Computed values

| crystal | case | method | remark | base-10 logarithm of the uptake rate on Mo(110) relative to Si₃N₄ at 250 °C | base-10 logarithm of the uptake rate on Mo(110) relative to Si₃N₄ at 400 °C | base-10 logarithm of the uptake rate on Mo(110) relative to Si₃N₄ at 550 °C |
|---|---|---|---|---|---|---|
| bare Mo(110) versus amorphous Si3N4 with 4.3 NH2 and 4.3 NH per nm² | initial uptake of MoCl5 after the inhibitor 1-hexyne (100 Pa; a full layer wherever it stays), precursor at 10 Pa | transition-state theory on r2SCAN+rVV10 (no better than guessing on published processes) | this method missed its lab check on sticking probabilities; first steps on ideal surfaces, not a film's selectivity; one patch of a glass that a learned potential made; the slab has a lower form; this approach missed its lab check on selectivity; uptake on Mo(110) may be too low; uptake on Si3N4 may be too high | -25.8 | -21.1 | -17.7 |